Calculated properties

We ran ωB97X-D3(BJ) on the transition state for conversion of Rh(CH<sub>2</sub>CHCH<sub>2</sub>)(CO)<sub>2</sub> and PH<sub>3</sub> into Rh(PH<sub>2</sub>)(CO)<sub>2</sub> and CH<sub>3</sub>CHCH<sub>2</sub> by homogeneous vapor-phase protonolysis (singlet path, step 2 of 2) and found that its distance between the H and C atoms that become bonded in the reaction is 1.61 Å and its bond order (Mayer) of the H–C bond formed on going from reactants to products is 0.35.
When the reactant complex of the gas-phase reaction Hf(MeCp)2(CH3)2 + Si(OH)2(OSiH3)2 → Hf(OSi(OH)(OSiH3)2)(MeCp)2(CH3) + CH4 (singlet; second reactant: a molecular model of a geminal silanol; surface modeled: silica) is calculated with ωB97X-D3(BJ), the distance between the H and C atoms that become bonded in the reaction is 2.17 Å and the bond order (Mayer) of the H–C bond formed on going from reactants to products is 0.09.
We ran ωB97X-D3(BJ) on the reactant complex of the gas-phase protolysis WH2Cp2 + CH3CH2OH → WH2(CH3CH2O)Cp + CpH (singlet) and found that its distance between the H and C atoms that become bonded in the reaction is 2.65 Å and its bond order (Mayer) of the H–C bond formed on going from reactants to products is 0.00.
We ran ωB97X-D3(BJ) on the product complex of the gas-phase silylation TaCp(CO)4 + SiH4 → Ta(SiH3)(CO)4 + CpH (singlet) and found that its distance between the H and C atoms that become bonded in the reaction is 1.10 Å and its bond order (Mayer) of the H–C bond formed on going from reactants to products is 0.96.